Calculated properties

Compound, Symmetry, Case, Method, Remark, Result
a-SiO2 slab with 4.1 surface OH per nm², -, "(cyclopentadienyl)tris(dimethylamido)hafnium adsorbed on a full inhibitor layer of trimethoxy(phenyl)silane (bound by SiPh(OMe)3 + H* → SiC8H11O2* + CH4O; 2.1 per nm²), less one molecule per cell,, surface cell area 1.45 nm²", transition-state theory on HSE06-D3(BJ)//r2SCAN+rVV10, not checked against measurements; one patch of a glass that a learned potential made; the reference layer relaxed to a lower form; the slab has a lower form; with estimated vibrations, Arrhenius E_des for intact molecular desorption at 250 °C 1.10 eV; log10 k_des (k_des in s⁻¹) for desorption of the intact molecule at 150 °C 6.0; log10 k_des (k_des in s⁻¹) for desorption of the intact molecule at 250 °C 8.6; log10 k_des (k_des in s⁻¹) for desorption of the intact molecule at 350 °C 10.2
the gas-phase reaction IrCp(C2H4)2 → IrCp(C2H4) + C2H4, -, -, a collision-limit estimate on ωB97M-V//PBE0-D3(BJ), not checked against measurements, log10 of an upper bound on the high-pressure rate constant in s⁻¹ at 200 °C -3.3; log10 of an upper bound on the high-pressure rate constant in s⁻¹ at 300 °C 0.5; log10 of an upper bound on the high-pressure rate constant in s⁻¹ at 400 °C 3.2
twin boundary on the (10-11) plane of WC-type MoP, -, -, PBEsol + Landauer transport, the same calculation in r2SCAN missed its lab check on pure metals' clean boundaries, areal resistance 1.37 fΩ m²; mean electron reflectivity 48.9 %; Landauer–Büttiker conductance per unit area 0.3581 ×10¹⁵ S/m²
gaseous Ir(C5Me5)(C2H4)2⁻, -, "doublet, anion of: bis(ethylene)(pentamethylcyclopentadienyl)iridium", ωB97X-D3(BJ), more diffuse functions might bind the anion more; the ion is at best metastable, lowest Hirshfeld spin population on one ethylene ligand 0.06; highest Hirshfeld spin population on one ethylene ligand 0.10
Hf0.75Zr0.25O2 in the polar orthorhombic Pca2_1 phase, -, "relaxed lattice parameters and positions (zero stress), one Hf24Zr8O64 SQS, no configurational averaging", r2SCAN+rVV10, -, volume per cation site 33.30 Å³; ⟨δ_polar⟩ of the anions from fluorite sites 0.288 Å
aqueous cleavage of the B-O bond of [B(OH)F2-OSiH3]⁻ (a cluster model of borosilicate glass) by H3PO4, -, "3 extra explicit H2O, [etchant] = 1 M, dissociative mechanism", r2SCAN-D4/SMD//B3LYP-D4, "this method missed its lab check; the change with temperature is unreliable; rough, as its top isn't a saddle", per-bond log10 TST rate (rate in s⁻¹) for 1 M etchant at T = 80 °C 4.2; per-bond log10 TST rate (rate in s⁻¹) for 1 M etchant at T = 160 °C 4.1
the reaction NH3* → NH2* + H* on Si-terminated PtSi(011) (axes b < a < c), -, -, r2SCAN+rVV10//rev-vdW-DF2, not checked against measurements, reaction energy at infinite separation of the adsorbed species -0.75 eV
gaseous Ag(OH), -, -, PBE0-D3(BJ), -, permanent dipole moment 4.46 D; HOMO level -6.87 eV; calculated HOMO-LUMO separation 4.12 eV; zero-point vibrational energy (ZPVE) 30.9 kJ mol⁻¹; standard molar entropy at 298 K 254 J/(mol K); harmonic frequency of the strongest IR band 779 cm^-1
substitutional nitrogen impurity (N_O) in an amorphous oxide of In and Zn in the atomic ratio 2:1, -, "at an O site originally bonded to Zn at 1.87 Å, In at 2.04 Å, Zn at 2.05 Å, Fermi level at the conduction band minimum, against ½N2 and ½O2", HSE06, "a learned potential made the glass; not checked against measurements, and a related check on crystals missed; one site in one model", energy required to form the defect in charge state +1 4.72 eV; energy required to form the defect in charge state -1 4.39 eV
shorted MIM capacitor with a wurtzite Al0.67Sc0.33N(0001) dielectric and Al(111) electrodes, -, "8 cation planes thick, ordered alloy with zigzag chains of the rarer cation, fcc Al strained to fit the film, abrupt single-domain model, with 1 N added for each outermost cation at its top interface, at the bottom electrode", RPBE on r2SCAN+rVV10 geometries, "the same calculation in r2SCAN+rVV10 missed its lab check; an electrode reconstructed; a band edge is near the Fermi level in r2SCAN+rVV10, so carriers may spill into the film; includes any change in the interface's bonding", electron barrier change ΔΦ_n upon polarization switching (away from the electrode minus toward it) -0.27 eV
the gas-phase dissociative ionization e⁻ + ZnCl2(OMe2) → ZnCl2⁺ + Me2O + 2 e⁻, -, -, ωB97M-V//ωB97X-D3(BJ), not checked against measurements, 0 K thermochemical limit for the reaction 12.46 eV
wurtzite-type AlN with lithium substituted on 4.17% and titanium on 8.33% of the cation sites, -, "zero pressure, single Al42Ti4Li2N48 SQS realization, lowest switching path found with all atoms free to move independently, 48 f.u.", LDA, not checked against measurements, "transition-state energy for polarization switching, relative to the initial polar state 70.4 meV per formula unit"
clean Ru(0001), -, "reaction [C5H6O2]H* + Hf(OtBu)4 → [C5H6O2]Hf(OtBu)3* + tBuOH (Hf(OtBu)4 = tetrakis(tert-butoxo)hafnium) at a full inhibitor layer of acetylacetone (enol) (bound by Hacac → C5H7O2* + ½ H2; 2.5 per nm²), less one molecule per cell,, surface cell area 1.57 nm²", r2SCAN+rVV10, not checked against measurements, energy of the adsorbed products relative to the separated reactants -0.68 eV
5-layer stack of MoS2 in AbA BcB CbC BcB AbA stacking, -, "anion positions in capital letters, lowest atomic plane first", rev-vdW-DF2, not checked against measurements, interplanar spacing across the van der Waals gap between layers 1 and 2 from the bottom 3.017 Å; interplanar spacing across the van der Waals gap between layers 2 and 3 from the bottom 3.041 Å; interplanar spacing across the van der Waals gap between layers 3 and 4 from the bottom 3.041 Å; interplanar spacing across the van der Waals gap between layers 4 and 5 from the bottom 3.017 Å
adlayer of Me-amd on Al/Rh-terminated RhAl(110), -, "1.77 nm² cell, Me-amd: N,N'-dimethylacetamidinate", rev-vdW-DF2, -, Φ at 2.3 adsorbates per nm² 2.98 eV; mean Bader charge per adsorbate at 2.3 per nm² -0.73 e; Φ at 2.8 adsorbates per nm² 2.69 eV; mean Bader charge per adsorbate at 2.8 per nm² -0.74 e; Φ at 3.4 adsorbates per nm² 2.64 eV; mean Bader charge per adsorbate at 3.4 per nm² -0.73 e
amorphous InGaZnO4 of low density (5.24 g/cm³), -, "O atom (bonded to 2 In and 2 Zn; 2.87 Å from the defect) at an O vacancy holding one H (charge +1; as H on metal; the missing O was bonded to 2 In and 1 Zn; nearest metals In at 2.0 Å, In at 2.1 Å, Zn at 2.2 Å, Zn at 3.1 Å and Ga at 3.2 Å)", r2SCAN, "not checked against measurements; a learned potential made the glass; without the cell's charged background, about 0.2 eV higher per unit of positive charge; with the core hole its sign may differ", O 1s XPS binding energy shift (initial-state approximation) referenced to the mean of all O sites in the defect-free film -0.05 eV; initial-state chemical shift of the O 1s XPS binding energy from the same atom's defect-free value 0.24 eV
H loss from CH2CH* to give CH2C* and H* on the Si-terminated (210) facet of TiSi (axis convention b < c < a), -, -, RPBE//rev-vdW-DF2, -, barrier height from the adsorbed reactant to the transition state 0.89 eV
"Mo single atom + V_Se(top) + V_Se(bottom), same column, in free-standing 1H-WSe2 monolayer", -, TS for passing through the sheet, r2SCAN+rVV10, -, "atom–sheet distance, measured from the sheet's mid-plane 0.46 Å; Bader charge of Mo 0.28 e; Hirshfeld atomic spin moment, Mo 1.45 μ_B; total magnetization 2 μ_B; shortest molybdenum–tungsten distance 2.43 Å; shortest molybdenum–selenium distance 2.73 Å"
splitting of a free MnBr(CO)2 molecule into neutral Mn(CO)2 and Br fragments, -, -, PBE0-D3(BJ)//ωB97X-D3(BJ), not checked against measurements, bond cleavage energy at 0 K 3.57 eV
α-SnO, P4/nmm, Ag on Sn's site, HSE06, this method missed its lab check, most positive stable charge 0.00 e; lowest thermodynamically stable charge state -1 e
PdSb2, Pa-3, r2SCAN structure, PBEsol, -, Sharvin conductance per unit area through the (001) plane 0.269 ×10¹⁵ S/m²; Sharvin conductance per unit area through the (110) plane 0.274 ×10¹⁵ S/m²; Sharvin conductance per unit area through the (111) plane 0.274 ×10¹⁵ S/m²
R3m InGaZnO4 with 11.1% of the Zn atoms replaced by Nb (1.4×10²¹ cm⁻³), -, "crystalline, Ga and Zn in distinct layers, ordered neutral dopants, lattice constants fixed at pristine r2SCAN values, SOC neglected", TASK on r2SCAN geometries, not checked against measurements, magnetic moment per impurity atom 2.01 μ_B; Nb local moment 1.57 μ_B; magnetization on the sites adjacent to Nb -0.04 μ_B
"bare Ru(0001) versus AlN(0001), with NH2 on three in four of the top Al atoms and NH3 on the rest", -, "initial uptake of (1,3-cyclohexadiene)(p-cymene)ruthenium with no inhibitor, precursor at 10 Pa", transition-state theory on r2SCAN+rVV10 (no better than guessing on published processes), "this method missed its lab check on sticking probabilities; first steps on ideal surfaces, not a film's selectivity; the limits are for a further step that takes 1 s or no time; this approach missed its lab check on selectivity; uptake on AlN is rough; uptake on Ru(0001) may be too high", lower limit of log10 of the uptake-rate ratio Ru(0001)/AlN at 150 °C 21.8; lower limit of log10 of the uptake-rate ratio Ru(0001)/AlN at 250 °C 18.8; lower limit of log10 of the uptake-rate ratio Ru(0001)/AlN at 350 °C 16.7; upper end of the range of log10(rate on Ru(0001) / rate on AlN) for uptake at 150 °C 25.8; upper end of the range of log10(rate on Ru(0001) / rate on AlN) for uptake at 250 °C 24.6; upper end of the range of log10(rate on Ru(0001) / rate on AlN) for uptake at 350 °C 23.3
α-Al2O3, R-3c, "Rh on Al's site, charge 0, atom: O with 3 Al at 1.85 to 2.01 Å and 1 Rh at 2.02 Å, 2.0 Å from the defect", PBEsol ΔSCF on r2SCAN geometries, such values missed their lab check, O 1s core-electron binding energy shift (ΔCEBE) relative to the pristine lattice 0.11 eV